Calculated properties

phosphorus diffusion along the coincidence-site-lattice interface between iridium (111) and nitrogen-terminated TiN(111), lattices matched 16:13 by surface cells, in-plane rotation 13.9°, TiN lattice strained to fit by 0.8% and 0.8% by DFT-r2SCAN (remark: this method missed its lab check; an idealized interface) -> segregation energy relative to the most stable site in bulk Ir (negative = favourable) -2.65 eV
intergranular diffusion of Ta along the Σ5 (210)[001] symmetrical tilt boundary in fcc Ir by RPBE (remark: the same calculation in r2SCAN missed its lab check) -> segregation energy relative to the most stable site in bulk Ir (negative = favourable) -0.16 eV